Simulation summary

At the optB88-vdW on rev-vdW-DF2 geometries level, an ordered monolayer of the silanetriol C6H8O3Si (O-H* + R-Si(OH)3 → O-Si(OH)2R* + H2O, R = phenyl) on α-cristobalite SiO2(101) slab with a single-silanol surface coverage of 4.9 per nm² (4.9 molecules per nm², 2 per cell) (remark: this kind of calculation missed its lab check; such changes were mostly too negative; the silanes aren't cross-linked; includes a rearrangement of the surface) shows a coating-induced vacuum level shift without band bending of -0.57 eV.

At the PBEsol ΔSCF on r2SCAN+rVV10 geometries level, an O atom (bonded to C and Si; one of 3 alike) of intact adsorbed Si(OEt)4 on bare α-Al2O3(0001) (coverage 0.73 per nm²) (remark: not checked against measurements) shows an O 1s BE shift from O bonded to C and Si in TEOS vapor of 0.42 eV.

According to r2SCAN-D4//ωB97X-D3(BJ), the gas-phase dissociation WOCl4(OH2) → WOCl4 + H2O (remark: not checked against measurements) has a bond dissociation energy (BDE) at 0 K of 0.60 eV.

At the ωB97M-V//ωB97X-D3(BJ) level, the gas-phase dissociation ZnMe(OPh)⁻ → Zn(OPh) + CH3⁻ (remark: not checked against measurements) shows a fragmentation energy at 0 K of 3.47 eV.

According to r2SCAN+rVV10, a free-standing (010) slab of polar orthorhombic (Pca21) HfO2 with 6 cation layers (polar axis c, with 1 NH3 taken up on each face per 26 Å² cell) (remark: not checked against measurements) has a projection of the mid-slab polar displacement onto its bulk direction, normalized by the bulk magnitude of 107 %, an in-plane cation–anion polar displacement magnitude δ∥ at the film center of 0.308 Å and a magnitude of the out-of-plane cation–anion polar displacement at the film center of 0.000 Å.

According to ωB97M-V//ωB97X-D3(BJ), the gas-phase dissociative ionization e⁻ + AlMe2(SH) → AlMe(SH)⁺ + CH3 + 2 e⁻ (remark: not checked against measurements) has a thermodynamic threshold energy at 0 K of 10.16 eV.

At the r2SCAN-D4/SMD//B3LYP-D4 level, the aqueous cleavage of the Si-H bond of Si(OSiH3)3-H (a cluster model of silicon's native oxide) by F⁻ (3 further explicit waters, etchant at 1 mol/L, associative path) (remark: this method missed its lab check; in ωB97M-V/SMD it lies below a neighboring minimum, so is no barrier from that side) shows a ΔG‡(TS1) vs. separated reactants (Si–F formation, 25 °C) of 34.0 kJ mol⁻¹.

According to HSE06 ΔSCF, an O atom (bonded to 1 Si at 1.66 Å and 2 Al at 1.90 to 1.92 Å; 2.4 Å from the defect's centre; 0.2 Å into the amorphous SiO2 from the interface) at an O vacancy (charge 0; 1.2 Å into the amorphous Al2O3 from the interface) in a stack of amorphous Al2O3 on amorphous SiO2 (remark: atoms' shifts narrowly missed their lab check; one small model of the interface) has a XPS binding-energy shift of O 1s from the same atom's defect-free value of -0.01 eV.

According to r2SCAN+rVV10, atomic F adsorbed on bare Pd(111) (coverage 0.95 per nm²) (remark: this method missed its lab check) has a binding energy to the surface (negative if bound) of -3.33 eV and a ΔE_ads relative to ½ F2(g) of -2.47 eV.

At the r2SCAN+rVV10 level, substrate-free 1L 2H-MoS2 with one Al adatom (remark: depends on the cell's size; a carrier spreads over the cell; not checked against measurements) shows a binding energy of the free neutral atom to the sheet (positive if bound) of 1.67 eV.

According to RPBE//rev-vdW-DF2, cleavage of hydrogen from surface-bound SiH2N(CH3)2, with SiHN(CH3)2 and H both staying adsorbed, on TaSi2(10-12) terminated by silicon (remark: not checked against measurements) has a reaction energy for separately adsorbed reactants and products of 0.09 eV.

At the RPBE//rev-vdW-DF2 level, CH3CO* → CH3C* + O* on Rh(111) at a CH3C precoverage of 6.0 nm⁻² (1.01 nm² cell) (remark: not checked against measurements) shows a reaction energy for separately adsorbed reactants and products of 0.16 eV.

At the DFT-r2SCAN level, a Zn atom (bonded to 4 O; 3.75 Å from the defect) at an O vacancy holding one H (charge -1; as H on metal; the missing O was bonded to 1 In, 1 Ga and 1 Zn; nearest metals Ga at 1.7 Å, In at 2.1 Å, Zn at 2.5 Å, Ga at 2.9 Å and Ga at 3.1 Å) in amorphous oxide with a metal composition of In:Ga:Zn = 1:2:1 (remark: such values missed their lab check; a learned potential made the glass; it may ionize in a larger cell; metals trap two of the electrons, and in HSE06 such forms are almost never as stable as charge +1) shows an electric quadrupole interaction constant C_Q(⁶⁷Zn) of 24.3 MHz and a quadrupole asymmetry parameter η of 0.80.

According to non-spin-polarized r2SCAN+rVV10//rev-vdW-DF2 in VASP, the reaction Ti(CH3)2(Cp)* → Ti(CH3)(Cp)* + CH3* on C49-TiSi2(021) (remark: the same calculation in rev-vdW-DF2 missed its lab check; these minima needn't be the lowest) has an Ea,fwd (from the adjacent pre-TS minimum) of 0.271 eV and an intrinsic reverse barrier from the local minimum adjoining the transition state on the product side of 0.670 eV.

At the r2SCAN+rVV10 level, tricarbonyl(trimethylenemethane)ruthenium adsorbed on a full inhibitor layer of CF3COOH (bound by CF3COOH → C2O2F3* + ½ H2; 5.6 per nm²), less one molecule per cell, on clean TiN (100) facet (1.78 nm² cell) (remark: not checked against measurements; its electronic state is in doubt) shows a molecular ΔE_ads (negative for binding) of -0.69 eV.

At the HSE06 on r2SCAN geometries level, an In atom (bonded to 5 O; 3.04 Å from the defect) at interstitial H (charge +1; as a hydroxyl; nearest metals Ga at 2.4 Å, In at 2.5 Å, In at 2.7 Å, In at 2.9 Å and In at 3.0 Å) in InGaZnO4 in the amorphous state (remark: such values missed their lab check, which had only other elements; a learned potential made the glass; the sign means little, as η is near 1) shows a ¹¹⁵In quadrupolar coupling constant C_Q of -170 MHz.

At the optB88-vdW//r2SCAN+rVV10 level, the reaction [C4H11N]* + MoCl5 → [C4H11N]·MoCl5 at a full inhibitor layer of butylamine (bound by BuNH2 → C4H11N*; 1.7 per nm²) on amorphous Si3N4 with 4.3 NH2 and 4.3 NH per nm² (1.16 nm² cell) (remark: not checked against measurements; its edge-sharing tetrahedra may be unusually reactive; one patch of a glass that a learned potential made; the slab has a lower form) shows an E(adsorbed products) − E(separated reactants) of -2.03 eV and a reaction energy from the separated reactants to the separated products of -0.41 eV.

According to r2SCAN+rVV10, the reaction [C6H6N]* + Hf(OiPr)4 → OiPr* + [C6H6N]Hf(OiPr)3 (Hf(OiPr)4 = tetraisopropoxohafnium) at a full inhibitor layer of aniline (bound by aniline → C6H6N* + ½ H2; 5.4 per nm²) on bare (111) face of copper (1.48 nm² cell) (remark: not checked against measurements; a surface atom is drawn up, over an unknown barrier) has an E(adsorbed products) − E(separated reactants) of 1.13 eV and a reaction energy from the separated reactants to the separated products of 2.64 eV.

According to DFT-r2SCAN, Cu on Ga's site in wurtzite GaN (P63mc) (in its lowest form at each charge) (remark: not checked against measurements) has a minimum eigenvalue of the elastic dipole tensor P(q = -1), electron chemical potential at the VBM (positive for a defect that expands the host) of 0.8 eV, a second-largest principal value of the elastic dipole tensor Pij at q = -1 with the Fermi level at the valence band edge (positive sign for expansion) of 1.8 eV and a maximum eigenvalue of the elastic dipole tensor Pij for q = -1 and EF = E_VBM (positive = expansive) of 1.8 eV.

At the r2SCAN-D4//PBE0-D3(BJ) level, the gas-phase reaction CHCNH2 → CHCNH + H shows a ΔrH(298 K) of 326.2 kJ mol⁻¹.

At the DFT-r2SCAN level, Ti-doped Ir Σ5 (310)[001] symmetric tilt grain boundary (fcc) (substituting for Ir 2.3 Å from the boundary plane, one solute atom per 0.94 nm²) (remark: this method missed its lab check) shows a ΔE_seg (bulk Ir substitutional reference, negative = exothermic segregation) of -0.02 eV.

At the DFT-r2SCAN level, F occupying the oxygen site in amorphous 1:1:4 In-Ga-Zn oxide (at an O site originally bonded to Zn at 1.91 Å, Zn at 1.95 Å, Zn at 1.96 Å, In at 2.18 Å) (remark: a learned potential made the glass; not checked against measurements; one site in one model) shows an O-vacancy filling reaction energy vs. ½F2 (q_empty = 0, q_filled = +1, EF at CBM, favorable below zero) of -4.85 eV and an O-vacancy filling reaction energy vs. ½F2 (q_empty = +2, q_filled = +1, EF at CBM, favorable below zero) of -4.69 eV.

At the HSE06 on r2SCAN+rVV10 geometries level, t-Hf0.5Zr0.5O2:Er (P42/nmc) with 18.8% Er on the cation sublattice and 4.69% charge-compensating V_O on the O sublattice (stress-free, one quasi-random Hf13Zr13Er6O61 cell) (remark: the same calculation in r2SCAN+rVV10 missed its lab check; the polar phase is strongly distorted; a more distorted form of the stress-free polar phase is lower; the tetragonal cell is distorted, and is tetragonal only on average; nearer to cubic than to tetragonal) shows an energy above the polar orthorhombic phase (Pca2_1) of -66.9 meV per formula unit.

At the DFT-r2SCAN level, a Zn atom (neighbours O at 1.80, 1.87 and 1.97 Å; nearest metal In at 2.99 Å) in amorphous oxide with a metal composition of In:Ga:Zn = 4:2:3 (defect-free, quenched sample 1) (remark: not checked against measurements; a learned potential made the glass) shows a Zn 1s XPS binding energy shift (initial-state approximation) referenced to the mean of all Zn sites in the defect-free film of 0.86 eV.